formula, symmetry, case, functional, remark, result
a shorted capacitor of polar (Pca21) ZrO2 (001) between N-ended VN(111) electrodes, -, "8 cation planes thick, rock-salt VN strained to fit the film, abrupt single-domain model, polarization counted from cubic fluorite", PBEsol on r²SCAN+rVV10 geometries, not checked against measurements; the electrode is strained by up to 5.0%; an electrode reconstructed, internal electric field along the film normal (positive along the polarization) 4.7 MV/cm
GaN(0001) at θ(F) = 0.75 ML with respect to top-layer Ga, -, "ligand transfer F* + Si(CH3)4 → CH3* + SiF(CH3)3, which hands CH3 to a top Ga atom (originally bonded to 3 N and 3 F), A = 1.40 nm² per surface cell", rev-vdW-DF2//r²SCAN+rVV10, not checked against measurements; other bonds change too; the polar slab has an unscreened field, reaction energy from the strongest-bound state located to the separated products 1.15 eV
SiClF2* → SiF2* + Cl* on Si-terminated HfSi(210) (b < c < a), -, -, r²SCAN+rVV10//rev-vdW-DF2, not checked against measurements, reaction energy with each species adsorbed separately -0.03 eV
"bare Ge(100), with buckled dimers (p(2×2))", -, "band of the antisymmetric C-H stretch of CH3 bonded to N (the higher in wavenumber of 2 such; 11 modes per cell) at the reacting site after the step Hf(NMe2)4 → Hf(NMe2)3* + NMe2*, 1.3 nm² cell", PBEsol, not checked against measurements; another conformer than in r2SCAN+rVV10; the product may have lower forms, per-cell infrared absorption intensity for light polarized normal to the surface 34 km/mol
β-Ga2O3, C2/m, "Ca on Ga's site next to a vacancy of O, on the O site with 3 Ga neighbours at a mean 1.91 Å and the Ga site with 6 O neighbours at a mean 2.00 Å, net spin 1 μB at charge 0 and 0 μB at charge -1, in a metastable form at charge -1", r2SCAN, one charge is never the lowest (negative U); the host also self-traps holes; such values missed their lab check, 0 K emission peak width (FWHM) for capture of a VBM hole by the -1 charge state 0.50 eV
single interstitial Re atom in a-Ta50Si20N30, -, "geometry-optimized from the largest cavities, site average", PBEsol on r²SCAN geometries, "not checked against measurements; a learned potential made the glass; an estimate, as the glass settled further at some sites", solution energy referenced to bulk Re 0.91 eV
Ca-substituted ZnS in the rocksalt structure (Ca cation-site fraction 33.3%), -, "0 GPa, Zn32Ca16S48 quasirandom supercell, single configuration", HSE06 on r²SCAN+rVV10 geometries, not checked against measurements, "valence-band-edge shift from the wurtzite phase, referenced to the anions 0.28 eV; lowest unoccupied level relative to that of the wurtzite phase, aligned at the anions -0.23 eV"
a-InGaZnO (In:Ga:Zn = 1:4:1), -, H on metal at an O vacancy holding two H (charge +2), r2SCAN, "such values missed their lab check, which had only other elements; a learned potential made the glass; some sites aren't minima in HSE06; some sites include a lasting rearrangement of the glass", "avg. absolute ²H QCC (C_Q, 9 sites) 0.071 MHz; ²H quadrupole coupling e²qQ/h (C_Q), smallest magnitude among 9 sites 0.041 MHz; largest absolute ²H quadrupole coupling constant C_Q among 9 sites 0.100 MHz; 1σ variation over 9 sites in the unsigned ²H NMR quadrupolar coupling C_Q 0.018 MHz; mean abs(C_Q) of ²H over 3 sites coordinated by 1 Ga 0.075 MHz; mean abs(C_Q) of ²H over 3 sites coordinated by 2 Ga 0.088 MHz"
β-Si3N4, -, "Pt at an interstitial site, isotropic average, with 1e20 neutral defects per cm³", HSE06 (partly with r²SCAN force constants) + T-matrix and Boltzmann transport, the same calculation in r2SCAN missed its lab check; may not be converged in the phonon mesh; the change in the bonds probably reaches beyond the atoms calculated; this method makes the pure crystal's conductivity far too high, lattice thermal conductivity κL at 300 K for a boundary mean free path of 20 nm 21.0 W/m·K; lattice thermal conductivity κL at 300 K for a boundary mean free path of 100 nm 46.7 W/m·K; lattice thermal conductivity κL at 300 K for a boundary mean free path of 1000 nm 81.0 W/m·K
a Ga vacancy with added H near the interface of Al2SiO5 on GaN(0001), -, "3.5 Å into the GaN from interface 1, the Ga face, (0001), of GaN against Al2SiO5", HISS, one site in one model; the same calculation in HSE06 missed its lab check, "Et − Ev (-1/-2), GaN 2.35 eV"
P21/c-phase ZrO2 with 12.5% of the cation sites taken by V and 6.25% of the anion sites taken by N, -, "0 GPa, Zr28V4O60N4 quasirandom supercell, single configuration", r²SCAN+rVV10, not checked against measurements; the polar phase is strongly distorted; a more distorted form of the stress-free polar phase is lower, energy relative to the polar orthorhombic Pca2_1 phase -19.2 meV per formula unit
Al(C2H5)3I* → Al(C2H5)2I* + C2H5* step on Al-terminated D0₂₃ ZrAl3(110), -, -, RPBE//rev-vdW-DF2, an earlier saddle may be higher; a reactant or product has no intact minimum, activation barrier relative to the adsorbed reactant 0.42 eV
"fluorinated monoclinic HfO2(001), with 7.6 bridging F per nm²", -, "C atom (in C5HF6O2; bonded to H and 2 C) of reacted hexafluoroacetylacetone (enol) (split into C5HF6O2 (on Hf) and H (on O)), coverage 0.95 per nm²", r²SCAN ΔSCF on r²SCAN+rVV10 geometries, "not checked against measurements; one of several forms of this termination; the surface is metastable, as it has a lower form; other products may be lower", ΔEB(C 1s) relative to C bound to H and 2 C in gaseous H(hfac) -1.10 eV; initial-state part of the C 1s shift (relative to C bonded to H and 2 C in gaseous Hhfac) 0.13 eV; final-state (screening) part of the C 1s shift (relative to C bonded to H and 2 C in gaseous Hhfac) -1.23 eV
"bare Si0.5Ge0.5(100), with buckled dimers (p(2×2))", -, "S atom (bonded to 2 H, and to Si of the surface) of intact adsorbed H2S, coverage 0.82 per nm²", HSE06 ΔSCF on r²SCAN+rVV10 geometries, "not checked against measurements; one random arrangement of the alloy; at best metastable, as a reacted form is lower", S 2p3/2 core-level shift with respect to S bound to 2 H atoms in gaseous H2S -0.81 eV
a-InGaZnO (In:Ga:Zn = 2:1:3), -, "O atom (bonded to 2 In, 1 Ga and 1 Zn; to 2 In, 1 Ga and 2 Zn without the defect; 2.77 Å from the defect) at an O vacancy holding one H (charge -1; as H on metal; the missing O was bonded to 1 In and 2 Zn; nearest metals Zn at 1.2 Å, In at 1.8 Å, Zn at 2.0 Å, Zn at 3.2 Å and Zn at 3.3 Å)", HSE06 on r²SCAN geometries, "such values missed their lab check; a learned potential made the glass; it may ionize in a larger cell; metals trap two of the electrons, and in HSE06 such forms are almost never as stable as charge +1", C_Q(¹⁷O) -1.31 MHz
"hydroxylated hexagonal La2O3(0001), with 10.0 OH per nm²", -, "C atom (in C4H10AlO; bonded to 3 H and Al) of the adsorbed product of the step O-H* + AlMe2(OiPr) → O-AlMe(OiPr)* + CH4, coverage 0.83 per nm²", HSE06 ΔSCF on r²SCAN+rVV10 geometries, "its lab check passed, but had no case like this; one of several forms of this termination; the surface is metastable, as it has a lower form; the product may have lower forms; a little less sure, as it converged slowly", "C 1s core ionization energy (relative to the vacuum level of the surface with no adsorbate, calibrated using one experimental peak) 287.70 eV"